Calculations on triclinic CuIrF6 (space group P-1) with r2SCAN yield a Cu local moment of 0.75 μB and an Ir local moment of 0.53 μB.
With r2SCAN, we obtain for rhombohedral Sc2Ru3Ga (space group R-3m) a Sc local moment of -0.20 μB and a Ru local moment of 0.83 μB.
With r2SCAN, we obtain for tetragonal CeSF (cerium fluorosulfide) (space group P4/nmm) a Ce local moment of 0.96 μB.
Calculations on monoclinic CsKReS4 (space group P21/m) with r2SCAN+rVV10 yield a Re local moment of 0.45 μB.
Calculations on cubic NbCo4Ag (space group F-43m) with r2SCAN yield a Nb local moment of -0.62 μB, a Co local moment of 1.79 μB and an Ag local moment of -0.05 μB.
Calculations on hexagonal TiCoGa (space group P-62m) with r2SCAN yield a Ti local moment of -0.05 μB.
Calculations on tetragonal Li2EuSiS4 (space group I-42m) with r2SCAN yield a Eu local moment of 6.88 μB.
With r2SCAN, we obtain for GdLu3S6 (space group P21/m) a Gd local moment of 6.99 μB.